{"formula": "AgHgSe", "sg": "C2/m, monoclinic", "xc": "DFT-HSE06", "calculated E_gap [eV]": 1.17}
{"formula": "Ca3IrZn2(101) surface", "sg": "Pnma, orthorhombic", "xc": "DFT-PBEsol", "specific surface energy [J/m2]": 0.54}
{"formula": "CrB-type YGe", "xc": "DFT-r2SCAN", "mean atomic volume [Å3/atom]": 22.7}
{"formula": "Nd3WO6(BO3)", "sg": "P6_3, hexagonal", "xc": "DFT-HSE06", "remark": "4f levels left out", "calculated smallest valence-to-conduction band separation at the same k-point [eV]": 4.99}
{"formula": "Ca3PbFe12Ti16O48", "sg": "R3, rhombohedral", "xc": "r2SCAN+U", "crystallographic density D_x [g/cm³]": 5.00, "ΔE vs. competing phases [meV/atom]": 32}
{"formula": "MnNiSi2(100) surface", "sg": "P2_1, monoclinic", "case": "sites: 1", "xc": "RPA, on RPBE's structures", "hydrogen adsorption energy in the random phase approximation [eV]": -0.21, "oxygen adsorption energy in the random phase approximation [eV]": -0.49, "RPA adsorption energy difference ΔE_H* − ΔE_O* [eV]": 0.28}
{"formula": "Ti3Ga2N", "sg": "P4_132, cubic", "xc": "DFT-PBEsol", "elastic shear modulus [GPa]": 108, "Young modulus [GPa]": 268}
{"formula": "CaInI3", "sg": "Cmcm, orthorhombic", "xc": "DFT-r2SCAN", "r2SCAN high-frequency relative permittivity": 4.77}
{"formula": "Ba3SnO4", "sg": "P2_1/c, monoclinic", "xc": "DFT-r2SCAN", "mean atomic volume [Å3/atom]": 21.3}
{"formula": "In2SnTe", "sg": "I-42d, tetragonal", "xc": "the study of doping limits (r2SCAN+rVV10, against HSE06's band edges)", "E_CBM − E_pin for n-type doping [eV]": -0.42, "p-type dopability limit above the valence band edge [eV]": 0.09, "lower of the two doping limits, each measured into the gap from its band edge [eV]": -0.42}
{"formula": "BaPtGa3", "sg": "Cmcm, orthorhombic", "xc": "r2SCAN+rVV10", "formation enthalpy [eV/atom]": -0.72}
{"formula": "Bi12SnO20", "sg": "I23, cubic", "case": "nitrogen in an interstitial position", "xc": "the study of a defect (r2SCAN, against HSE06's band edges)", "defect formation energy at mid-gap under the most favorable growth conditions [eV]": 4.31, "interstitial formation energy at mid-gap (elemental reference) [eV]": 3.28}
{"formula": "YNb31N32", "sg": "Pm-3m", "xc": "DFT-r2SCAN", "crystallographic density D_x [g/cm³]": 8.19, "ΔE vs. competing phases [meV/atom]": 229, "cohesive energy [eV/atom]": 6.69, "electronic density of states at the Fermi level N(E_F) [per eV per atom]": 0.47}
{"formula": "Cu2HgSiTe3Se(010) surface", "sg": "Cm, monoclinic", "xc": "DFT-r2SCAN", "remark": "on (010), next to Cu", "ΔE‡_diss from H2(g) (r²SCAN) [eV]": 0.67, "H2 dissociation TS energy (r2SCAN) [eV]": 0.67}
{"formula": "Cu8Ga7RuO16", "sg": "P1", "xc": "DFT-r2SCAN", "crystallographic density D_x [g/cm³]": 5.99}
{"formula": "La2Ni4GaSi3", "sg": "P4mm, tetragonal", "case": "non-spin-polarized", "xc": "DFT-r2SCAN", "formation enthalpy [eV/atom]": -0.72}
{"formula": "Cd4BeSe5(210) surface", "sg": "I-4, tetragonal", "xc": "r2SCAN+rVV10", "ionization energy [eV]": 6.00}
{"formula": "ScAg2In", "sg": "Fm-3m", "xc": "DFT-r2SCAN", "net magnetization [μ_B/atom]": 0.00}
{"formula": "Mo3Si4", "sg": "I4/mmm, tetragonal", "xc": "DFT-r2SCAN", "remark": "−0.61 eV on another face", "H adsorption energy (r2SCAN) [eV]": -0.34}
{"formula": "ordered Hf0.75Zr0.25C(100) surface", "sg": "Pm-3m, cubic", "xc": "DFT-r2SCAN", "specific surface energy [J/m2]": 1.82}
{"formula": "Ag2InGaTe2Se2", "sg": "C2, monoclinic", "xc": "DFT-r2SCAN", "r2SCAN high-frequency relative permittivity": 8.94}
{"formula": "CdSb2", "sg": "I4_122, tetragonal", "xc": "r2SCAN+rVV10", "formation enthalpy [eV/atom]": -0.04}
{"formula": "ordered MgSe0.2S0.8", "sg": "R-3m, rhombohedral", "xc": "r2SCAN+rVV10", "net magnetization [μ_B/atom]": 0.00}
{"formula": "RbMo6Se7", "sg": "R-3, rhombohedral", "xc": "DFT-r2SCAN", "elastic shear modulus [GPa]": 14, "Young modulus [GPa]": 37}